First-principles data

Calculations on monoclinic GaAlO<sub>3</sub> with PBE yield a directional harmonic mean hole mass ⟨1/m<sub>h</sub>*⟩⁻¹ of 4.022 m₀.